[r2SCAN] FeInSc₂ (P4/mmm): mean atomic volume = 19.4 Å³/atom
[r2SCAN] Be₁₅Cu₈Ta₆ (Fm3̄m): mean atomic volume = 10.7 Å³/atom
[r2SCAN] In₃Nb₁₂Zn (Pmmm): mean atomic volume = 18.3 Å³/atom
[r2SCAN] BiGe₃La₂Pd₄ (P4̄m2): mean atomic volume = 20.8 Å³/atom